Relaxed structures from a DFT study of these cases:
- C on O's site with added H near the interface of amorphous HfO2 on amorphous InGaZnO4
- C on O's site near the interface of amorphous HfO2 on amorphous InGaZnO4

They can include metastable forms and reference structures, such as a clean host or a free molecule. Learned potentials proposed many of the starting structures, and made any amorphous part.

A periodic cell (CGa20HHf40In20O159Zn20, charge +4, net moment 1 μB), relaxed in HSE06:
261
Lattice="11 0 0 0 11 0 0 0 26.3517" pbc="T T T"
O 7.905 1.083 0.132
In 1.796 9.182 0.082
O 6.077 8.417 0.324
O 4.512 5.686 0.395
O 5.191 0.021 0.468
O 10.914 7.426 0.589
Ga 0.957 4.588 0.707
C 10.51 6.142 0.686
O 3.48 8.232 0.677
In 9.637 2.213 0.906
Zn 5.143 1.95 0.974
H 7.213 3.017 1.534
O 7.796 9.808 1.603
O 0.767 2.542 1.75
In 9.755 9.117 1.739
O 7.295 5.386 1.819
Zn 6.935 7.377 1.762
O 0.759 9.933 1.753
In 1.904 0.807 1.858
In 4.802 9.568 1.903
Zn 7.429 0.617 2.149
O 1.986 5.132 2.134
In 3.615 6.526 2.083
O 6.627 2.618 2.188
O 3.662 1.994 2.259
Ga 9.254 5.584 2.427
O 8.731 7.432 2.516
O 9.414 3.718 2.588
O 9.188 1.141 2.922
Zn 3.072 3.663 2.897
O 5.228 7.723 2.924
O 1.936 7.54 3.014
O 3.085 10.348 2.967
Zn 6.228 4.41 3.162
O 5.873 10.972 3.239
Ga 1.504 9.245 3.504
O 4.431 4.944 3.584
In 0.198 2.982 3.692
Zn 4.152 0.863 3.888
Ga 1.304 5.968 3.882
O 10.463 5.966 3.932
O 10.394 9.245 3.875
Zn 8.344 2.61 4.065
O 1.021 0.954 4.151
O 1.73 4.102 4.438
In 9.137 7.591 4.64
In 10.042 0.177 4.661
O 7.587 6.035 4.657
In 5.796 7.236 4.842
Ga 6.69 10.409 4.796
O 6.764 3.341 4.946
O 7.259 8.723 5.005
O 9.978 2.657 5.308
O 2.583 6.344 5.267
O 1.885 9.344 5.346
O 8.025 0.565 5.407
O 3.642 2.19 5.361
In 3.493 4.472 5.669
O 5.252 0.041 5.772
Zn 5.433 2.093 6.022
Ga 7.138 4.841 5.972
In 1.846 0.597 6.083
O 5.436 5.614 6.24
Ga 2.695 7.898 6.181
O 4.547 8.276 6.459
O 10.867 10.752 6.548
O 9.79 7.564 6.614
Ga 10.565 3.137 6.989
Zn 0.221 8.832 6.991
Ga 7.888 1.006 7.215
Ga 4.674 10.033 7.193
O 10.975 4.832 7.501
O 8.206 4.881 7.459
O 0.941 1.964 7.575
O 6.478 2.139 7.609
O 2.96 10.59 7.583
O 3.13 4.457 7.699
Ga 9.625 6.111 7.686
Zn 5.375 6.917 7.739
O 1.729 7.594 7.698
O 9.195 2.228 7.894
Zn 1.659 5.676 8.169
O 8.52 10.633 8.219
In 10.433 0.48 8.585
O 7.064 7.27 8.611
O 5.773 10.379 8.563
O 0.452 9.595 8.919
In 7.702 3.448 8.984
Zn 2.043 2.293 9.11
In 7.463 9.179 9.188
Ga 2.287 9.927 9.228
Zn 5.47 1.241 9.327
O 4.432 6.391 9.292
Ga 4.114 4.491 9.357
O 10.133 6.688 9.412
O 3.954 2.611 9.502
O 3.589 8.867 9.948
O 6.047 4.467 10.033
Ga 10.786 8.355 10.139
O 2.086 0.446 10.19
O 2.338 5.391 10.184
O 7.089 1.891 10.26
O 10.053 1.045 10.519
In 6.29 6.599 10.522
Ga 3.085 7.122 10.567
O 9.158 9.078 10.628
O 8.851 3.972 10.689
O 1.402 2.719 10.934
Ga 9.554 5.672 10.853
O 6.379 8.79 10.984
O 4.97 0.529 11.128
O 1.335 7.936 11.059
Ga 4.779 9.737 11.139
In 8.254 0.615 11.355
In 3.396 1.794 11.494
Zn 0.655 0.65 11.574
O 8.109 6.471 11.627
Zn 6.785 3.37 11.698
Ga 1.7 4.359 11.675
O 10.931 5.112 11.928
O 4.536 6.728 11.884
O 3.566 3.879 12.055
In 9.791 3.204 12.485
In 8.565 8.472 12.576
O 0.261 9.976 12.559
O 4.131 9.333 12.793
O 7.902 2.155 12.886
Ga 4.487 5.182 12.861
Ga 1.029 8.35 12.946
O 8.073 10.521 13.058
O 6.229 4.545 13.198
O 2.686 1.032 13.292
O 10.807 1.615 13.251
O 10.369 7.473 13.317
O 1.978 6.716 13.401
Zn 5.482 8.175 13.421
O 1.273 3.962 13.584
Zn 7.781 5.83 13.728
O 7.203 7.644 13.839
O 9.371 4.604 14.039
Zn 10.304 10.76 13.97
Hf 0.22 5.729 14.1
Zn 3.256 10.337 14.137
Hf 1.484 2.154 14.434
Hf 7.479 1.005 14.637
O 4.253 5.493 14.685
O 1.848 8.876 14.715
O 5.716 2.301 15.076
Hf 3.004 7.143 15.183
O 4.732 8.195 15.265
Hf 5.704 4.27 15.374
O 9.024 10.936 15.428
O 0.726 0.351 15.531
O 8.504 2.406 15.745
O 6.094 10.881 15.661
O 2.932 2.614 15.84
O 7.347 5.284 15.828
O 1.665 5.688 15.777
O 0.187 2.832 15.938
O 10.229 6.035 15.921
O 3.396 10.723 16.062
Hf 9.225 4.302 16.24
Hf 4.562 1.279 16.482
Hf 10.079 1.214 16.59
Hf 5.886 9.08 16.638
O 7.663 8.351 16.707
Hf 1.404 9.763 16.671
O 2.51 7.862 17.073
O 10.907 8.305 17.089
O 5.41 4.268 17.325
Hf 0.673 6.438 17.383
Hf 1.795 3.335 17.458
O 10.916 4.337 17.673
O 5.242 7.398 17.821
O 10.518 10.641 17.843
O 5.898 1.442 18.01
Hf 9.111 8.898 17.952
O 8.362 4.612 18.071
Hf 6.775 6.031 18.055
O 3.532 2.261 18.241
O 9.449 2.053 18.344
O 2.283 10.227 18.381
O 2.163 5.134 18.497
O 5.206 9.896 18.476
O 1.115 1.936 18.65
O 8.06 10.509 18.601
Hf 3.7 8.458 18.897
O 8.209 7.266 18.964
Hf 5.29 3.161 19.095
O 10.651 6.126 19.261
Hf 9.854 3.884 19.359
O 1.802 7.712 19.541
Hf 2.632 0.863 19.633
Hf 6.382 0.228 19.705
Hf 9.714 0.485 19.654
O 5.937 5.228 19.65
O 10.082 8.913 19.961
O 6.942 2.464 20.112
Hf 1.416 5.735 20.289
O 4.633 1.259 20.357
Hf 9.342 7.028 20.646
O 4.352 7.533 20.553
O 3.09 9.892 20.558
O 0.521 0.15 20.67
O 4.228 3.776 20.736
O 0.535 3.999 20.689
O 9.68 2.282 20.843
O 8.852 4.97 20.834
Hf 1.052 9.072 20.806
O 8.209 0.106 20.989
O 2.34 1.964 21.38
Hf 4.714 5.642 21.433
O 6 9.947 21.458
O 0.27 7.107 21.621
Hf 7.609 3.518 21.669
O 7.874 7.917 21.746
Hf 0.452 2.253 21.862
O 2.636 5.846 21.876
O 6.569 5.205 22.202
Hf 4.208 9.251 22.203
Hf 4.194 2.311 22.289
O 2.159 8.688 22.499
Hf 7.82 9.866 22.501
O 6.248 2.417 22.846
O 4.058 0.221 22.851
O 5.002 7.371 23.013
O 4.244 4.268 23.174
O 9.714 9.098 23.214
O 8.697 3.176 23.327
Hf 1.77 6.912 23.315
Hf 6.993 6.855 23.288
O 0.649 0.871 23.474
O 0.444 3.401 23.547
O 8.831 6.212 23.785
O 8.566 0.359 23.905
O 7.156 8.76 24.232
O 3.309 2.142 24.336
O 0.256 6.135 24.329
Hf 10.381 10.649 24.433
Hf 9.802 4.471 24.474
O 4.011 9.242 24.525
O 6.166 0.339 24.613
Hf 7.338 2.066 24.602
O 3.106 6.333 24.693
Hf 9.948 7.663 24.815
O 0.684 8.872 24.773
Hf 4.151 0.222 24.865
Hf 1.263 2.175 25.042
O 6.177 6.041 24.974
Hf 4.026 4.332 25.132
Hf 4.698 7.444 25.368
O 8.277 3.59 25.736
O 5.596 3.095 25.764
O 10.809 0.946 25.949
O 9.286 9.379 25.89
Hf 7.225 10.055 25.941
O 10.816 3.519 25.977
O 2.297 3.791 25.992
O 2.405 0.307 26.12
O 9.487 5.971 26.16
Zn 6.857 4.838 26.349

A periodic cell (CGa20HHf40In20O159Zn20, charge +3), relaxed in HSE06:
261
Lattice="11 0 0 0 11 0 0 0 26.3517" pbc="T T T"
O 7.777 0.999 0.046
O 6.021 8.297 0.142
O 5.263 10.95 0.407
O 4.297 5.644 0.462
O 10.079 7.868 0.533
O 3.351 8.118 0.73
In 9.495 2.321 0.866
Ga 1.262 4.117 0.898
H 9.788 5.916 0.9
Zn 5.287 1.903 1.01
C 9.993 6.863 1.424
Zn 6.987 7.422 1.616
O 7.689 9.59 1.588
In 9.784 9.775 1.623
O 0.861 10.043 1.593
In 1.902 0.895 1.808
In 4.81 9.4 1.767
O 7.029 5.294 1.879
O 0.794 2.687 2.04
Zn 7.331 0.483 2.066
O 3.701 1.951 2.222
O 1.668 5.296 2.173
In 3.552 6.41 2.289
O 8.85 7.102 2.308
O 6.63 2.288 2.422
O 9.335 0.806 2.502
O 9.235 3.621 2.737
Ga 0.492 6.664 2.665
O 5.342 7.603 2.783
O 3.211 10.283 2.766
Zn 5.968 4.002 2.949
Ga 8.567 5.323 2.987
O 1.858 7.73 3.083
O 5.896 10.663 3.334
Ga 1.606 9.516 3.496
Zn 3.122 3.131 3.565
O 4.339 4.707 3.575
Zn 4.279 0.643 3.691
O 10.309 9.252 3.748
In 0.172 3.784 3.815
Zn 8.116 2.373 3.908
O 1.224 0.476 3.961
O 10.39 5.792 3.964
In 10.212 0.33 4.53
O 7.75 5.959 4.572
In 9.228 7.671 4.651
O 1.944 3.88 4.846
In 5.752 7.261 4.784
Ga 6.879 10.334 4.823
O 3.635 6.861 4.878
O 6.73 3.309 5.006
O 7.35 8.605 4.96
O 8.183 0.663 5.157
O 3.725 1.656 5.241
O 10.252 2.532 5.173
O 2.07 9.409 5.365
In 3.567 4.948 5.646
In 1.996 0.543 6.037
Zn 5.398 2.119 6.04
Ga 7.219 4.797 5.951
Ga 3.002 8.037 6.112
O 5.963 0.08 6.242
O 5.648 5.708 6.269
O 10.963 10.696 6.43
O 9.925 7.525 6.574
O 4.786 8.464 6.64
Ga 10.683 3.007 6.917
Zn 0.427 8.769 6.855
Ga 7.757 0.978 7.064
O 8.312 4.886 7.415
O 1.857 7.385 7.36
Ga 4.896 10.136 7.432
O 0.072 4.721 7.452
O 1.023 1.854 7.575
O 6.484 2.245 7.643
O 3.311 4.516 7.616
Ga 9.772 6.051 7.624
O 3.139 10.657 7.641
O 9.207 2.154 7.73
Zn 5.549 6.993 7.772
O 8.47 10.558 7.982
Zn 1.731 5.587 8.168
In 10.397 0.357 8.401
O 7.193 7.299 8.698
O 0.611 9.514 8.813
In 7.82 3.429 8.938
O 5.78 10.422 8.97
Zn 2.042 2.237 9.152
Ga 2.395 9.99 9.245
Ga 4.222 4.525 9.313
O 4.522 6.429 9.283
In 7.572 9.214 9.261
O 10.273 6.639 9.35
Zn 5.508 1.374 9.454
O 3.951 2.669 9.538
O 6.123 4.477 10.014
O 3.66 8.898 9.982
O 2.402 5.404 10.133
Ga 10.904 8.32 10.071
O 2.158 0.457 10.257
O 7.189 1.936 10.271
O 10.1 0.884 10.357
O 8.98 3.961 10.638
In 6.347 6.61 10.56
Ga 3.168 7.143 10.566
O 9.283 9.019 10.582
Ga 9.617 5.684 10.807
O 1.383 2.743 10.938
O 1.406 7.923 11.065
O 6.492 8.801 11.076
Ga 4.907 9.827 11.12
O 5.03 0.647 11.28
In 8.36 0.695 11.386
Zn 0.645 0.614 11.54
In 3.391 1.839 11.567
Ga 1.709 4.393 11.649
O 8.179 6.452 11.625
Zn 6.817 3.391 11.695
O 10.989 5.189 11.918
O 4.567 6.74 11.882
O 3.516 3.918 12.126
In 9.859 3.268 12.513
In 8.603 8.469 12.538
O 0.293 9.971 12.582
O 4.217 9.393 12.781
O 7.942 2.192 12.901
Ga 4.483 5.219 12.884
Ga 1.054 8.343 12.955
O 8.157 10.534 13.037
O 10.777 1.577 13.184
O 6.22 4.56 13.171
O 2.654 1.034 13.326
O 10.395 7.489 13.34
O 2.01 6.713 13.438
Zn 5.532 8.254 13.475
O 1.178 3.925 13.594
Zn 7.777 5.846 13.751
O 7.249 7.677 13.843
O 9.387 4.63 14.032
Zn 10.263 10.744 13.966
Hf 0.235 5.745 14.126
Zn 3.27 10.331 14.129
Hf 1.424 2.122 14.458
Hf 7.457 1.013 14.65
O 4.264 5.516 14.708
O 1.856 8.869 14.739
O 5.683 2.288 15.066
Hf 3.004 7.144 15.243
O 4.74 8.206 15.314
Hf 5.702 4.267 15.383
O 8.985 10.941 15.441
O 0.664 0.338 15.553
O 7.355 5.264 15.749
O 6.099 10.854 15.692
O 8.453 2.403 15.769
O 2.872 2.622 15.835
O 1.648 5.689 15.816
O 10.21 6.05 15.922
O 0.117 2.82 15.953
O 3.361 10.74 16.049
Hf 9.2 4.307 16.226
Hf 4.518 1.286 16.479
Hf 10.025 1.194 16.639
Hf 5.874 9.069 16.72
Hf 1.357 9.748 16.689
O 7.569 8.123 16.937
O 2.449 7.874 17.113
O 10.837 8.307 17.163
O 5.381 4.281 17.311
Hf 0.604 6.437 17.425
Hf 1.753 3.361 17.456
O 10.87 4.364 17.677
O 5.133 7.422 17.894
O 10.457 10.636 17.909
O 5.847 1.458 18.003
O 8.317 4.67 18.031
Hf 6.793 6.155 18.131
O 3.482 2.292 18.233
Hf 9.075 8.816 18.156
O 9.381 2.06 18.379
O 2.273 10.247 18.36
O 2.105 5.163 18.523
O 5.139 9.917 18.495
O 1.061 1.949 18.622
O 7.99 10.462 18.606
Hf 3.627 8.488 18.954
Hf 5.25 3.198 19.068
O 8.116 7.254 19.21
O 10.575 6.161 19.331
Hf 9.789 3.921 19.357
Hf 2.561 0.875 19.626
O 1.74 7.759 19.605
Hf 6.319 0.249 19.715
Hf 9.648 0.493 19.699
O 5.874 5.273 19.669
O 6.867 2.474 20.113
O 10.009 8.904 20.077
O 4.554 1.267 20.338
Hf 1.362 5.779 20.314
O 2.992 9.906 20.593
O 0.467 0.176 20.672
O 4.181 3.811 20.708
O 0.467 4.035 20.686
O 4.305 7.594 20.678
O 8.724 4.928 20.753
O 9.613 2.302 20.881
Hf 0.963 9.09 20.903
O 8.116 0.101 20.986
Hf 9.223 6.977 20.974
O 2.282 2.015 21.339
O 5.893 10.01 21.43
Hf 4.682 5.637 21.459
Hf 7.537 3.545 21.677
O 0.249 7.118 21.686
Hf 0.401 2.333 21.852
O 2.577 5.882 21.912
O 7.66 7.995 21.853
Hf 4.152 2.311 22.228
O 6.524 5.24 22.244
Hf 4.155 9.216 22.218
Hf 7.658 9.933 22.539
O 2.123 8.667 22.579
O 6.2 2.36 22.835
O 4.01 0.181 22.857
O 9.051 6.267 23.019
O 4.231 4.271 23.125
O 9.74 9.293 23.074
O 5.132 7.578 23.272
O 0.73 0.962 23.422
O 8.572 3.36 23.387
Hf 1.596 6.911 23.363
Hf 7.093 6.729 23.525
O 0.374 3.51 23.553
O 8.625 0.588 23.711
O 3.29 2.163 24.179
Hf 10.355 10.799 24.329
O 6.257 0.021 24.352
O 7.611 8.602 24.374
Hf 9.723 4.662 24.506
O 0.055 6.318 24.54
Hf 7.346 2.02 24.564
O 2.975 6.246 24.635
Hf 4.202 0.307 24.831
Hf 9.692 7.887 24.771
O 0.552 8.98 24.804
O 3.762 9.313 24.762
Hf 1.294 2.26 24.933
O 5.853 5.711 24.942
Hf 4.171 4.269 25.1
O 8.45 6.188 25.326
Hf 4.482 7.333 25.427
O 5.532 2.769 25.624
O 8.329 3.5 25.82
O 9.273 9.836 25.801
O 10.794 1.225 25.877
Hf 7.186 9.989 25.905
O 2.429 0.505 26.054
O 2.493 3.554 26.072
O 10.836 3.898 26.131
In 1.952 9.374 26.217
Zn 7.102 4.975 26.318

A periodic cell (CGa20HHf40In20O159Zn20, charge +3), relaxed in HSE06:
261
Lattice="11 0 0 0 11 0 0 0 26.3517" pbc="T T T"
O 7.912 1.099 0.128
In 1.707 9.075 0.121
O 6.085 8.431 0.328
O 4.523 5.711 0.387
O 5.175 0.031 0.468
Ga 1 4.897 0.476
O 10.82 7.543 0.558
C 10.456 6.162 0.704
O 3.474 8.241 0.663
In 9.684 2.24 0.915
Zn 5.166 1.961 0.96
H 7.223 3.03 1.512
O 7.806 9.836 1.587
In 1.953 0.74 1.808
O 0.731 2.349 1.764
O 7.319 5.409 1.808
Zn 6.934 7.375 1.771
In 9.74 9.101 1.751
O 0.749 9.921 1.777
In 4.794 9.579 1.905
O 1.968 5.148 2.068
In 3.624 6.529 2.086
Zn 7.436 0.638 2.156
O 3.669 1.997 2.224
O 6.639 2.639 2.173
Ga 9.389 5.651 2.343
O 9.453 3.74 2.601
O 8.687 7.474 2.585
Zn 3.05 3.681 2.798
O 5.22 7.741 2.929
O 9.164 1.152 2.959
O 1.938 7.552 3.012
O 3.087 10.345 3.002
Zn 6.244 4.443 3.131
O 5.871 10.988 3.241
O 4.433 4.95 3.535
Ga 1.47 9.247 3.53
In 0.228 2.934 3.664
Zn 4.144 0.906 3.882
Ga 1.305 5.961 3.852
O 10.395 9.255 3.905
Zn 8.382 2.7 4.02
O 10.475 6.006 3.959
O 1.025 0.912 4.232
O 1.74 4.098 4.377
In 10.012 0.188 4.677
O 7.561 6.055 4.695
In 9.122 7.587 4.659
In 5.784 7.239 4.845
Ga 6.666 10.413 4.802
O 6.794 3.35 4.941
O 7.229 8.732 5.051
O 3.719 2.265 5.326
O 10.001 2.639 5.303
O 2.586 6.32 5.256
O 8.006 0.537 5.449
O 1.85 9.303 5.384
In 3.497 4.442 5.631
O 5.222 0.045 5.776
Zn 5.485 2.106 5.995
Ga 7.124 4.844 5.981
In 1.788 0.513 6.123
O 5.412 5.598 6.243
Ga 2.682 7.857 6.192
O 4.526 8.264 6.471
O 9.763 7.552 6.643
O 10.808 10.719 6.588
Ga 10.565 3.109 6.984
Zn 0.205 8.803 6.998
Ga 7.883 0.992 7.235
Ga 4.662 10.025 7.188
O 10.966 4.803 7.513
O 8.19 4.872 7.474
O 0.93 1.931 7.598
O 6.471 2.126 7.627
O 2.95 10.578 7.606
O 3.124 4.435 7.687
Ga 9.62 6.085 7.691
Zn 5.358 6.9 7.736
O 1.715 7.559 7.712
O 9.192 2.217 7.903
Zn 1.655 5.642 8.158
O 8.49 10.653 8.3
In 10.421 0.465 8.612
O 7.042 7.252 8.622
O 5.75 10.355 8.572
O 0.448 9.577 8.936
In 7.694 3.435 8.986
Zn 2.041 2.275 9.116
In 7.445 9.157 9.196
Ga 2.279 9.908 9.247
Zn 5.464 1.226 9.324
Ga 4.104 4.475 9.337
O 4.418 6.376 9.293
O 10.124 6.663 9.421
O 3.947 2.597 9.512
O 6.035 4.455 10.031
O 3.581 8.847 9.962
Ga 10.779 8.328 10.142
O 2.087 0.427 10.21
O 2.333 5.366 10.192
O 7.074 1.887 10.273
O 10.048 1.042 10.544
In 6.276 6.578 10.526
Ga 3.074 7.099 10.568
O 9.153 9.052 10.634
O 8.835 3.957 10.702
O 1.398 2.701 10.943
Ga 9.543 5.655 10.863
O 6.371 8.771 10.998
O 4.969 0.512 11.132
O 1.328 7.915 11.067
Ga 4.773 9.721 11.143
In 8.239 0.602 11.354
In 3.397 1.78 11.501
Zn 0.656 0.641 11.59
O 8.097 6.454 11.636
Zn 6.781 3.363 11.701
Ga 1.695 4.341 11.682
O 10.925 5.095 11.933
O 4.526 6.711 11.889
O 3.556 3.857 12.082
In 9.785 3.188 12.491
In 8.558 8.457 12.579
O 0.256 9.964 12.566
O 4.127 9.321 12.799
O 7.895 2.142 12.893
Ga 4.481 5.168 12.869
Ga 1.024 8.338 12.951
O 8.07 10.509 13.059
O 6.224 4.536 13.199
O 2.678 1.021 13.296
O 10.803 1.605 13.265
O 10.364 7.46 13.32
O 1.973 6.705 13.408
Zn 5.478 8.165 13.427
O 1.266 3.95 13.593
Zn 7.777 5.818 13.738
O 7.2 7.636 13.849
O 9.37 4.592 14.043
Zn 10.294 10.75 13.973
Hf 0.218 5.717 14.107
Zn 3.253 10.327 14.142
Hf 1.483 2.144 14.445
Hf 7.474 1 14.642
O 4.253 5.491 14.691
O 1.843 8.869 14.716
O 5.712 2.295 15.081
Hf 3 7.138 15.189
O 4.728 8.193 15.27
Hf 5.702 4.265 15.384
O 9.019 10.929 15.431
O 0.722 0.348 15.534
O 8.498 2.399 15.749
O 6.092 10.872 15.661
O 2.93 2.612 15.843
O 7.351 5.275 15.822
O 1.663 5.681 15.784
O 0.181 2.829 15.943
O 10.227 6.029 15.923
O 3.39 10.723 16.06
Hf 9.228 4.294 16.247
Hf 4.561 1.274 16.491
Hf 10.075 1.208 16.594
Hf 5.891 9.071 16.643
O 7.662 8.323 16.73
Hf 1.399 9.761 16.677
O 2.505 7.863 17.073
O 10.901 8.302 17.092
O 5.406 4.268 17.328
Hf 0.67 6.436 17.392
Hf 1.797 3.339 17.465
O 10.919 4.341 17.676
O 5.24 7.397 17.82
O 10.524 10.64 17.844
O 5.901 1.446 18.007
Hf 9.114 8.891 17.975
O 8.365 4.615 18.07
Hf 6.787 6.045 18.064
O 3.533 2.264 18.242
O 9.453 2.059 18.342
O 2.283 10.237 18.375
O 2.164 5.141 18.501
O 5.209 9.901 18.465
O 8.066 10.512 18.593
O 1.116 1.944 18.654
Hf 3.699 8.467 18.898
O 8.214 7.262 18.985
Hf 5.294 3.165 19.103
O 10.652 6.133 19.268
Hf 9.861 3.892 19.368
O 1.799 7.724 19.537
Hf 2.637 0.868 19.642
O 5.94 5.236 19.647
Hf 6.389 0.236 19.71
Hf 9.723 0.494 19.656
O 10.082 8.914 19.963
O 6.949 2.468 20.108
Hf 1.424 5.75 20.298
O 4.639 1.266 20.353
O 4.35 7.536 20.54
O 3.1 9.902 20.547
O 0.532 0.153 20.661
O 4.237 3.78 20.741
O 0.541 4.014 20.689
Hf 9.347 7.029 20.681
O 9.695 2.287 20.842
O 8.854 4.972 20.828
Hf 1.054 9.082 20.809
O 8.211 0.119 20.976
O 2.348 1.979 21.376
Hf 4.72 5.652 21.439
O 6.004 9.963 21.441
O 0.28 7.117 21.623
Hf 7.611 3.52 21.678
O 7.853 7.934 21.721
Hf 0.464 2.268 21.873
O 2.642 5.862 21.882
O 6.576 5.206 22.197
Hf 4.225 9.259 22.202
Hf 4.202 2.314 22.305
O 2.172 8.709 22.485
Hf 7.836 9.881 22.502
O 4.058 0.229 22.847
O 6.251 2.418 22.84
O 5.02 7.363 22.983
O 9.726 9.138 23.148
O 4.254 4.28 23.173
O 8.698 3.193 23.329
Hf 1.783 6.942 23.326
Hf 7.013 6.861 23.277
O 0.675 0.897 23.461
O 0.452 3.422 23.546
O 8.877 6.227 23.68
O 8.571 0.382 23.88
O 7.179 8.756 24.223
O 0.29 6.145 24.34
O 3.327 2.144 24.354
Hf 10.394 10.663 24.404
Hf 9.815 4.494 24.481
O 4.061 9.234 24.481
O 6.169 0.345 24.618
Hf 7.35 2.073 24.614
O 3.12 6.365 24.693
O 0.69 8.867 24.73
Hf 9.944 7.668 24.82
Hf 4.141 0.208 24.872
O 6.192 6.039 24.961
Hf 1.262 2.211 25.057
Hf 4.076 4.348 25.134
Hf 4.721 7.459 25.371
O 8.31 3.59 25.74
O 5.628 3.101 25.752
O 9.287 9.436 25.837
O 10.793 0.98 25.898
Hf 7.246 10.074 25.938
O 10.859 3.558 25.992
O 2.317 3.857 25.95
O 2.392 0.242 26.092
O 9.452 6.012 26.055
Zn 6.953 4.89 26.338
